Computed values

PdAl (space group P2_13), O at a vacancy of Pd near Pd on Al's site by RPBE (remark: not checked against measurements) => formation energy relative to that of interstitial O next to a vacancy of Al -0.39 eV